First-principles data

According to DD-RSH-CAM, a calcium substitutional on indium (Ca(In)) in ordered In0.125Al0.875N [Cm] (ordered alloy) has a nearest-neighbour Ca–N distance, charge state -1 of 2.17 angstrom and a displacement of Ca from the lattice site in charge state -1 of 0.02 angstrom.